First-principles data

Task: estimate the DD-RSH-CAM result for a chromium-on-boron substitution in Al7 B1 N8 (Cm) (chemically ordered alloy).
Answer: distance between Cr and its nearest neighbor N in the -2 charge state 2.19 Å, magnitude of the Cr displacement from its lattice site for defect charge -2 0.08 Å, distance between Cr and its nearest neighbor N in the -3 charge state 2.06 Å and magnitude of the Cr displacement from its lattice site for defect charge -3 0.14 Å